First-principles data

Crystal & Symmetry & Case & Theory & Remark & Mean electron effective mass [m_e] \\
\hline
Rb2Ge2Cl3I3 & Pmmm & - & LAK & doubtful: the gap is so narrow that the bands may be inverted & 0.07 \\
Y₂K₂S₃O & Pm & - & DFT (PBEsol) & doubtful & 0.58 \\
Pb₅Ge₃O₈ & Cm & - & rev-vdW-DF2 & - & 0.62 \\
ZrGe₂SiO₈ & Imm2 & at 4 GPa & DFT (PBE) & - & 0.31 \\